Cd2SnSiP4 in I-4 by a calculation of effective masses (r²SCAN on HSE06's structure, without spin-orbit coupling) -> electron effective mass in the lightest direction 0.15 m_e, m*e along the heaviest axis 0.22 m_e, electron DOS mass 0.16 m_e, energy separation to the next conduction band at the CBM 0.29 eV, minimum energy separation to the next conduction band for states near the CBM 0.23 eV, energy separation between the CBM and the opposite-spin conduction band edge 0.00 eV
CuB4O7 in Cmcm by r²SCAN+U+rVV10 -> density ρ 4.10 g/cm^3, decomposition energy (negative if stable) 6 meV/atom
K4MgF6(01-12) in R-3c by r²SCAN+rVV10 -> surface energy per unit area 0.58 J/m²
Mg8CrIr7F48 in R-3 by r²SCAN -> average volume per atom 12.4 Å³/atom
carbon diselenide (CSe2) in I-42d, no spin by r²SCAN -> average volume per atom 19.3 Å³/atom
Pb16PdZr12Ti3O48(110) in P1 by r²SCAN (remark: perhaps lowered by a distortion) -> surface energy per unit area 1.05 J/m²
Ca5Au4 in P2_1/c by r²SCAN -> density ρ 6.96 g/cm^3, decomposition energy (negative if stable) -1 meV/atom, E_coh 3.47 eV atom⁻¹, density of states at the Fermi level 0.50 per eV per atom
Sc2PdGa8 in P4/mmm by r²SCAN -> ΔEf -0.49 eV atom⁻¹
Zr4AuIn3 in P4/mmm by r²SCAN -> magnetization M 0.00 μB per atom
SrIn2As2 in P63/mmc by HSE -> calculated band gap 0.27 eV
spinel CuIr2S4(100) by r²SCAN (remark: on the second side of (100), O next to Ir, H to S) -> r2SCAN H2O(g) dissociative chemisorption barrier 0.16 eV, transition-state (TS) energy for H2O splitting at the r2SCAN level 0.164 eV
Sr5Bi2O2 in Ima2 by HSE -> calculated Eg^dir 1.60 eV, calculated band gap including spin-orbit coupling 1.03 eV, density ρ 5.40 g/cm^3, decomposition energy (negative if stable) 52 meV/atom
Ca2InCl5 in Cmcm by r²SCAN+U, scaled to measurement -> Mn²⁺ emission energy (r2SCAN+U) 1.94 eV
YZn12 in I4/mmm by r²SCAN -> ΔEf -0.22 eV atom⁻¹
Ti4GeN2 in Cmcm by r²SCAN -> density ρ 5.63 g/cm^3, decomposition energy (negative if stable) 46 meV/atom, E_coh 6.01 eV atom⁻¹, density of states at the Fermi level 0.46 per eV per atom
La2MgCo2 in Cmmm by GGA-PBEsol -> average volume per atom 23.0 Å³/atom